First-principles data

We ran RPBE-D3//r2SCAN+rVV10 on XeF₂ on the 2×1 reconstructed Si(100) surface terminated by one F per dimer atom (coverage 0.85 per nm², reacted: split into Xe (unbound) and 2 × F (on Si), 2 Xe-F bonds opened) (remark: not checked against measurements; other products may be lower) and found that its reactive adsorption energy E_ads vs. gas-phase adsorbate (more negative = stronger binding) is -6.40 eV.